DFT results

With DFT-r2SCAN, we obtain for Hf3GeO8 (I-42m) a fraction of the positive contribution to thermal expansion canceled by modes with negative Grüneisen parameters at 300 K (r2SCAN) of 0.00 %.
With r2SCAN+rVV10, we obtain for Pb2AuI7 (P-1) a fraction of the positive contribution to thermal expansion canceled by modes with negative Grüneisen parameters at 300 K (r2SCAN) of 0.00 %.